Formula; Case; Functional; Remark; Calculated slab band gap before the recoil [eV]
initially bare amorphous HfO2, then modified (O replaced by 2 F: 0.8 per nm²); recoil ejection of Hf from the surface, kick along the outward normal to the Hf atom, which has 5 Hf-O and 1 Hf-F bonds to the surface and lies 1.08 Å below the highest atom, 1.19 nm² cell at 0 K; r2SCAN; "a learned potential made the glass; on a coarse k-mesh that may miss the band edges"; 4.40